DFT results

- wurtzite silicon carbide, wurtzite-type initial configuration: PW91 (remark: doubtful: it includes the strain energy of another functional's geometry) energy relative to the Cm structure -625.3 meV/atom
- 2H-SiGe: r²SCAN energy relative to the Cm structure 5.14 meV/atom
- MgZnO2 [P3m1]: rigid-ion Morse (force field) energy relative to the Cm structure 0.34 meV/atom